DFT results

formula & space group & system & theory & result & experiment \\
\hline
Cu2CdGeTe2S2 & C2, monoclinic & - & r2SCAN+rVV10 & density 5.57 g/cm³; energy above competing phases 40 meV/atom; cohesive energy 3.42 eV/atom & - \\
TiRh18Zn10B8 & P4/mbm, tetragonal & - & r2SCAN & density 9.74 g/cm³; energy above competing phases 38 meV/atom; cohesive energy 5.00 eV/atom; states at Fermi level 0.23 per eV per atom & - \\
Hf2Sn & P63/mmc, hexagonal & - & r2SCAN & density 12.35 g/cm³; energy above competing phases 65 meV/atom; cohesive energy 5.65 eV/atom; states at Fermi level 0.30 per eV per atom & - \\
Eu3Ge5 & Cmcm, orthorhombic & - & r2SCAN & density 7.33 g/cm³; energy above competing phases -9 meV/atom; cohesive energy 3.93 eV/atom; states at Fermi level 0.55 per eV per atom & - \\
Sr2InGe3 & P3m1, trigonal & - & r2SCAN & density 5.17 g/cm³; energy above competing phases 66 meV/atom; cohesive energy 3.46 eV/atom; states at Fermi level 0.38 per eV per atom & - \\
Ti2TaC3 & Immm & - & r2SCAN & density 8.26 g/cm³; energy above competing phases -4 meV/atom; cohesive energy 7.65 eV/atom; states at Fermi level 0.25 per eV per atom & - \\
W24Mo7Si & Fm-3m, cubic & - & r2SCAN & density 16.85 g/cm³; energy above competing phases 53 meV/atom; cohesive energy 7.34 eV/atom; states at Fermi level 0.37 per eV per atom & - \\
Cu2Ga2TeSe3 & C2 & - & r2SCAN+rVV10 & density 5.74 g/cm³; energy above competing phases 14 meV/atom; cohesive energy 3.60 eV/atom & - \\
ScHfRh2 & Fm-3m, cubic & - & r2SCAN & density 10.54 g/cm³; cohesive energy 6.31 eV/atom; states at Fermi level 0.782 per eV per atom & - \\
Sc6GeTe5 & C2/m, monoclinic & - & r2SCAN+rVV10 & density 5.52 g/cm³; energy above competing phases 11 meV/atom; cohesive energy 4.80 eV/atom; states at Fermi level 0.61 per eV per atom & - \\
antimony phosphate & P21/m, monoclinic & - & r2SCAN+rVV10 & density 4.46 g/cm³; energy above competing phases -73 meV/atom; cohesive energy 5.02 eV/atom & density 4.45 g/cm³ (X-ray density) \\
Ca2InN & Cmcm & - & PBEsol & density 4.06 g/cm³; energy above competing phases -17 meV/atom; states at Fermi level 0.31 per eV per atom & Ca2InN (orthorhombic): density 3.915 g/cm³ (single crystal, 160 K, X-ray density from lattice parameters) \\
PrRu2B & Pnma & - & r2SCAN & density 9.25 g/cm³; energy above competing phases 76 meV/atom; states at Fermi level 0.40 per eV per atom & - \\
PbPtSe & P213 & - & r2SCAN & density 12.01 g/cm³; energy above competing phases 19 meV/atom; cohesive energy 4.14 eV/atom & - \\
SrNi3 & P63/mmc, hexagonal & - & r2SCAN & density 6.07 g/cm³; energy above competing phases 26 meV/atom; cohesive energy 3.94 eV/atom; states at Fermi level 0.87 per eV per atom & - \\
CsHgScTe3 & Cmcm, orthorhombic & - & r2SCAN & density 5.84 g/cm³; energy above competing phases 11 meV/atom; cohesive energy 3.05 eV/atom & - \\
RuIr4 & I4/m, tetragonal & - & r2SCAN & density 20.57 g/cm³; energy above competing phases 8 meV/atom; cohesive energy 6.97 eV/atom; states at Fermi level 0.83 per eV per atom & - \\
Ta2TeSe2 & P21/m, monoclinic & - & r2SCAN+rVV10 & density 9.98 g/cm³; energy above competing phases -1 meV/atom; cohesive energy 5.65 eV/atom; states at Fermi level 0.37 per eV per atom & - \\
Sc8Ni8P8H & Pm, monoclinic & non-spin-polarized & r2SCAN & density 5.35 g/cm³; cohesive energy 5.16 eV/atom; states at Fermi level 0.202 per eV per atom & - \\
Zr4CN3 & R-3m & - & PBEsol & density 7.22 g/cm³; energy above competing phases 12 meV/atom; states at Fermi level 0.30 per eV per atom & - \\
GaAl4Sb5 & R3m & - & r2SCAN & density 4.46 g/cm³; energy above competing phases 1 meV/atom; cohesive energy 3.25 eV/atom & - \\
CaZnGa3 & I4mm, tetragonal & - & r2SCAN & density 5.47 g/cm³; energy above competing phases 14 meV/atom; cohesive energy 2.84 eV/atom; states at Fermi level 0.18 per eV per atom & - \\
eta-MgZn2 & P63/mmc & - & r2SCAN+rVV10 & density 5.42 g/cm³; cohesive energy 1.88 eV/atom; states at Fermi level 0.211 per eV per atom & MgZn2 (η', distorted Ni2In (B8_2) type, P21/m): density 4.34 g/cm³ (density from lattice constants, precipitate in Al-Zn-Mg alloy, electron diffraction) \\
Cd2InBi5 & Cm, monoclinic & - & r2SCAN+rVV10 & density 9.46 g/cm³; energy above competing phases 89 meV/atom; cohesive energy 2.18 eV/atom; states at Fermi level 0.38 per eV per atom & - \\
Sr2RhZn & P21/m, monoclinic & - & r2SCAN & density 5.04 g/cm³; energy above competing phases 36 meV/atom; cohesive energy 2.96 eV/atom; states at Fermi level 0.41 per eV per atom & - \\
ScPdZn & Cmcm, orthorhombic & - & r2SCAN & density 7.03 g/cm³; energy above competing phases -41 meV/atom; cohesive energy 3.93 eV/atom; states at Fermi level 0.53 per eV per atom & - \\
ZrNiSi2 & Pbam, orthorhombic & - & r2SCAN & density 5.95 g/cm³; energy above competing phases 62 meV/atom; cohesive energy 5.64 eV/atom; states at Fermi level 0.47 per eV per atom & - \\
HoRh4Si2 & Pnma & - & r2SCAN & density 10.23 g/cm³; energy above competing phases -11 meV/atom; states at Fermi level 0.36 per eV per atom & - \\
Sc2AlN & C2/c, monoclinic & - & r2SCAN & density 3.37 g/cm³; energy above competing phases 116 meV/atom; cohesive energy 5.35 eV/atom; states at Fermi level 0.33 per eV per atom & - \\
calcium gallate & Pna21, orthorhombic & - & r2SCAN & density 4.44 g/cm³; energy above competing phases -2 meV/atom; cohesive energy 5.19 eV/atom & - \\
Mn3CoSi & P213, cubic & - & r2SCAN & density 6.76 g/cm³; energy above competing phases 42 meV/atom; cohesive energy 4.10 eV/atom; states at Fermi level 0.50 per eV per atom & - \\
lithium thiogallate & I-42d, tetragonal & - & r2SCAN+rVV10 & density 2.97 g/cm³; energy above competing phases -97 meV/atom; cohesive energy 3.89 eV/atom & LiGaS2 (Pna21): density 2.94 g/cm³ (calculated X-ray density) \\